First-principles data

Task: estimate the rev-vdW-DF2//r2SCAN+rVV10 result for the etch step (*N)2(*NH)Si(OH) + HCOOH(g) → (*N)2Si(OCHO)(OH)···*NH2 (HCOOH adding across the Si-N back bond (to *NH)) on β-phase Si₃N₄(0001) with mixed surface termination, 6.0 NH₂ plus 6.0 NH per nm² (1.50 nm² surface cell) (remark: not checked against measurements).
Answer: adsorption energy before reaction (negative if bound) -0.74 eV

Task: estimate the RPBE//rev-vdW-DF2 result for the reaction SiFCH3* → SiCH3* + F* on Si-terminated tetragonal MoSi2(112) (remark: not checked against measurements; the surface itself rearranges).
Answer: reaction energy (each species adsorbed separately) -0.38 eV

Q: What does r2SCAN+rVV10 give for single Re atom on freestanding pristine monolayer 1H-MoS₂ (at the saddle point for penetration through the sheet) (remark: the top is a crossing of two electronic states)?
A: The distance from the sheet's mid-plane is 0.09 Å, the Bader charge of Re is 0.80 e, the Hirshfeld moment of Re is 0.03 μB, the net spin moment is 1 μB, the shortest Re-S distance is 2.37 Å and the shortest Re-Mo distance is 2.38 Å.

Task: estimate the DFT-r2SCAN result for diffusion of the Si self-interstitial along the Σ5 (310)[001] symmetric tilt grain boundary in fluorite NiSi2 (remark: not checked against measurements; the defect's lowest form includes an antisite, and might come apart).
Answer: segregation energy from the same defect in bulk NiSi2 (negative if bound) -3.39 eV

Task: estimate the rev-vdW-DF2//r2SCAN+rVV10 result for the reaction MoCl5 → MoCl4* + Cl* at a full inhibitor layer of bis(dimethylamino)dimethylsilane (bound by SiMe2(NMe2)2 + H* → SiC4H12N* + C2H7N; 1.7 per nm²) on amorphous HfO₂ film surface with an areal OH density of 6.7/nm² (1.19 nm² supercell) (remark: not checked against measurements; a higher saddle may lie on the way; an unconfirmed saddle; one patch of a glass that a learned potential made).
Answer: transition-state energy (relative to the separated reactants) -0.12 eV, activation barrier (from the adsorbed state) 0.46 eV and shift of the transition-state energy by the inhibitor (inhibited less uninhibited surface, each at its best site) 2.04 eV

Q: What does HSE06 on r2SCAN geometries give for an In atom (bonded to 6 O; 3.87 Å from the defect) at interstitial H (charge -1; as H on metal; nearest metals Zn at 1.6 Å, In at 2.1 Å, Zn at 2.8 Å, In at 3.0 Å and Ga at 3.3 Å) in amorphous-phase InGaZnO₄ (remark: such values missed their lab check, which had only other elements; a learned potential made the glass; usually not the lowest form at this charge)?
A: The quadrupole coupling C_Q of ¹¹⁵In is 302 MHz.

Q: What does rev-vdW-DF2//r2SCAN+rVV10 give for the reaction Ru(tmm)(CO)3 → C7H5O3Ru* + H* (by C-H scission; Ru(tmm)(CO)3 = tricarbonyl(trimethylenemethane)ruthenium) at a full inhibitor layer of acetic acid (bound by AcOH → C2H3O2* + ½ H2; 6.8 per nm²), less one molecule per cell, on clean Co(0001) (1.47 nm² supercell) (remark: not checked against measurements; the inhibitors move aside, over an unknown barrier)?
A: The reaction energy (from the separated reactants to the adsorbed products) is 0.74 eV.

Task: estimate the a collision-limit estimate on ωB97M-V//PBE0-D3(BJ) result for the gas-phase reaction SnMe3(hmds) → SnMe3 + hmds (hmds: bis(trimethylsilyl)amido) (remark: not checked against measurements).
Answer: log10 of an upper bound on the high-pressure rate constant in s⁻¹ (200 °C) -17.6, log10 of an upper bound on the high-pressure rate constant in s⁻¹ (300 °C) -10.9 and log10 of an upper bound on the high-pressure rate constant in s⁻¹ (400 °C) -6.2

Task: estimate the DFT-r2SCAN result for the Σ5 (310)[001] symmetric tilt grain boundary in fcc Ag (stretched perpendicular to the GB plane at 0 K, in-plane lattice parameters fixed, bicrystal of 40 sites, 4.1 Å minimum width, GBs 13 Å apart, energy cutoff of 450 eV, strain measured from the undoped bicrystal length, tension taken as positive).
Answer: normal stress (at 14.25% strain) 9.4 GPa

Q: What does HSE06 + Boltzmann transport with a constant relaxation time give for antiperovskite La3InN [Pm-3m] (r2SCAN structure) (remark: the same calculation in r2SCAN missed its lab check on Hall coefficients for a constant mean free path; without dispersion, so weakly bound layers or chains may lie too far apart)?
A: The ordinary weak-field Hall coefficient at 295 K (negative if electron-like) is -5.42 ×10⁻¹⁰ m³/C.

Task: estimate the r2SCAN+rVV10 result for AlN with 16.7% cation-site B doping in the layered-hexagonal (h-BN-type) phase, layers held planar (film constrained in plane to the (0001) net of the wurtzite phase, equibiaxial strain -2%, alloy modeled by one Al₄₀B₈N₄₈ SQS).
Answer: volume per cation site 19.26 Å³, c/a ratio 1.719 and mean in-plane stress (positive if tensile) -24.7 GPa

Q: What does r2SCAN+rVV10 give for the reaction Si-N + H2S → Si-SH + H-N of one molecule with one Si-N bond in a-SiN:H with 20 at.% H (Si₄₄N₆₂H₂₆ model) (at one 1.79 Å bond picked for a low transition state, for a low product and as typical, with the attacked Si bonded to 1 H and 3 N, and the leaving N to 1 H and 2 Si at angles of 109° and 136° to the bond, in the product) (remark: the glass is a bond-switching model)?
A: The Bader charge of the attacked Si is 2.91 e, the Bader charge of the leaving N is -1.60 e, the Bader charge of the molecule's S is -0.82 e and the Bader charge of the transferred H is 0.44 e.

Q: What does B2GP-PLYP-D3(BJ)//ωB97X-D3(BJ) give for the gas-phase dissociative ionization e⁻ + Mo(MeCp)(CO)(NO) → Mo(CO)(NO)⁺ + MeCp + 2 e⁻ (remark: not checked against measurements; the double hybrid and the other functionals disagree)?
A: The thermochemical threshold energy at 0 K is 12.84 eV.

Task: estimate the PBEsol on r2SCAN+rVV10 geometries result for anatase TiO2 with 2 Sc for Ti and 2 Sb for Ti in 8 formula units (lowest arrangement found, stress-free, space group P2221, the ideal anatase cell's axes a ≤ b) (remark: this method missed its lab check).
Answer: optical permittivity along a 5.17, optical permittivity along b 5.17 and optical permittivity along c 5.11

Q: What does r2SCAN with semicore states give for an O atom (bonded to 1 In and 2 Ga at 1.85 to 2.21 Å) in amorphous oxide of In and Ga in the atomic ratio 2:1 (defect-free quenched configuration #1) (remark: such values missed their lab check; a learned potential made the glass)?
A: The quadrupole coupling C_Q of ¹⁷O is 5.56 MHz.

Task: estimate the ωB97M-V/SMD//B3LYP-D4 result for the aqueous cleavage of the In-O bond of In(OH)2(H2O)-OZn(OH)(H2O)2 (a cluster model of an oxide of In, Ga, Zn or Sn, such as IGZO or ITO) by H3PO4 (3 extra explicit H2O, [etchant] = 1 M, incoming ligand coordinates to the metal first) (remark: this method missed its lab check; includes the metal's uptake of water; the metal may hold too few waters; forms with a further bridge, which can be much lower, were left out).
Answer: electronic energy of the product complex relative to the separated reactants -138.1 kJ/mol

Q: What does r2SCAN+rVV10//rev-vdW-DF2 give for adsorbed cyclic C(CH₂CH₃)(Si)CHCHCHCH on the NiSi(111) surface exposing both Ni and Si (remark: the same calculation in rev-vdW-DF2 missed its lab check)?
A: The formation energy (against CH4(g), SiH4(g) and H2(g)) is 5.93 eV.

Q: What does LAK on r2SCAN geometries give for an O atom (bonded to 4 In; 2.95 Å from the defect) at interstitial H (charge +1; as a hydroxyl; nearest metals In at 2.6 Å, In at 2.7 Å, In at 2.9 Å, In at 3.0 Å and In at 3.2 Å) in amorphous oxide of In and Zn in the atomic ratio 5:1 (remark: such values missed their lab check; a learned potential made the glass)?
A: The quadrupole coupling C_Q of ¹⁷O is 2.73 MHz.

Task: estimate the transition-state theory on RPBE//r2SCAN+rVV10 result for the etch step (*O)3Si(CH3) + HF(g) + H2O(g) → (*O)2SiF(CH3) + *OH + H2O(g) (HF breaking the Si-O back bond, with H2O as the proton's relay) on SiO₂ (amorphous, Si-CH₃ coverage 4.1 nm⁻²) (initial coordination shell of the reacting Si: 3 O at 1.61, 1.64 and 1.66 Å plus 1 C at 1.84 Å, scissile bond 1.66 Å, supercell area 1.45 nm²) (remark: r2SCAN+rVV10 missed its lab check on barriers; may include the release of crowding strain; one patch of a glass that a learned potential made; one site of one small amorphous model).
Answer: log10 of the rate constant of crossing the barrier in s⁻¹ (from the adsorbed state, 25 °C) -10.1, log10 of the rate constant of crossing the barrier in s⁻¹ (from the adsorbed state, 250 °C) -1.4 and log10 of the rate constant of crossing the barrier in s⁻¹ (from the adsorbed state, 600 °C) 3.2

Q: What does rev-vdW-DF2 give for the reaction CH3NCH2O* → CH3NCH2* + O* on Cu(111) (remark: this method missed its lab check)?
A: The activation barrier from the adsorbed reactant is 0.63 eV.

Q: What does r2SCAN on HSE06 geometries give for substitutional Fe on the Ga site in beta-Ga₂O₃ (charge 0, spin 5/2, on the Ga site with 6 O at a mean 2.00 Å, about Cs symmetry, nucleus: Ga with 4 O at 1.83 to 1.86 Å, 3.34 Å from the atom with the most spin, mean of 2 alike) (remark: the isotropic part lacks core polarization; in a test radical the isotropic part was over 25% off the all-electron value)?
A: The isotropic ⁶⁹Ga hyperfine coupling a is 5.17 MHz and the axial ⁶⁹Ga hyperfine coupling b (A∥ = a + 2b) is 0.75 MHz.

Task: estimate the DFT-PBEsol result for a Ti vacancy in a stack of monoclinic HfO2(010) between TiN(001) electrodes with 3.7 more O per nm² (electrode site coordinated to 6 N, 4.2 Å in from interface 1, density per area 9.4×10¹³ cm⁻²) (remark: one site in one model; not checked against measurements).
Answer: formation energy at the electrode's Fermi level (against hcp Ti) 3.57 eV

Task: estimate the LAK + a wind-force scattering model result for the vacancy-mediated jump of one Zr solute atom into an adjacent vacant Au site in Au [Fm3̄m] (d = 2.92 Å, Δ(x, y, z) = (0, 0.5, 0.5) in fractional coordinates) (remark: the same calculation in r2SCAN missed its lab check; may depend on the cell's size).
Answer: electron-wind coefficient K, the wind's effective charge times the resistivity (negative if pushed along the electron flow) (current along the jump) -466 μΩ cm

Q: What does LAK on r2SCAN geometries give for an In atom (bonded to 6 O; 2.81 Å from the defect) at an O vacancy holding two H (charge 0; as two H on metals; the missing O was bonded to 1 In and 2 Ga; nearest metals Ga at 1.9 Å, Ga at 2.0 Å, In at 2.3 Å, In at 3.2 Å and Ga at 3.2 Å) in amorphous In-Ga oxide (In:Ga = 3:1) (remark: such values missed their lab check, which had only other elements; a learned potential made the glass)?
A: The quadrupole coupling C_Q of ¹¹⁵In is -304 MHz.